Simulation summary

[HSE06] monoclinic Sr3Ge2As4 (space group P2_1/c, no. 14), (10-1) face, top layer Ge, then GeAs, from the bulk band edges: ionization energy = 4.2 eV
[HSE06] monoclinic SrBeF4 (space group P2_1/c, no. 14), (010) face, top layer SrF, then F, from the bulk band edges: ionization energy = 9.0 eV
[HSE06] alpha-SnF2, (10-1) face, top layer F, then Sn, from the bulk band edges: ionization energy = 5.8 eV
[HSE06] monoclinic ZnWO4 (space group C2/c, no. 15), (010) face, top layer 2 O, then Zn, from the bulk band edges: ionization energy = 8.7 eV
[r2SCAN] orthorhombic Sm3InS6 (space group Pnnm, no. 58), (110) face, top layer S, then In (out of In2S2) and S, from the bulk band edges (remark: 4f levels left out): ionization energy = 6.0 eV
[r2SCAN] rhombohedral Sr6Rh5O15 (space group R32, no. 155), (21-31) face, top layer Sr, then SrO, half a plane of O, O, Rh, O (out of SrO), O, RhO (out of RhO2) and SrO, from the bulk band edges: ionization energy = 3.0 eV
[HSE06] orthorhombic Al2SiO4F2 (space group Pnma, no. 62), (010) face, top layer F, then AlO, from the bulk band edges: ionization energy = 11.0 eV
[HSE06] orthorhombic Pr2TiO5 (space group Pnma, no. 62), (210) face, top layer 3 O, then 2 O, from the bulk band edges (remark: 4f levels left out): ionization energy = 6.9 eV